Calculated properties

NiRh4Ir in Cmc21 by r2SCAN → total magnetic moment per atom 0.40 Bohr magnetons per atom